DFT results

Crystal & Symmetry & Method & Remark & Electronic density of states near the Fermi level (within about 0.4 eV) [states/eV per atom] \\
\hline
ordered PtSe₀.₅Te₁.₅ & P1̄, No. 2 & rev-vdW-DF2 & doubtful & 0.360 \\
Ag₂ZnSiH₈ & P3m1, No. 156 & AM05 & - & 0.132 \\